DFT results

| Formula | Space group | System | Functional | Result |
|---|---|---|---|---|
| (10$\bar{1}$0) Hf$_6$PdGa$_2$ surface | #189 | 6.7 Å film | r²SCAN | γ$_{surf}$ 2.08 J/m2 |
| Ga$_3$N$_2$P | #157 | - | HSE | calculated electronic band gap 1.16 eV |
| Au$_5$In$_2$Sb$_2$ | #164 | - | GGA-PBEsol | formation energy from the elements -0.06 eV/atom |
| (001) BeP$_2$ surface | #92 | 8.5 Å film | GGA-PBEsol | calculated E$_g$^dir 1.501 eV |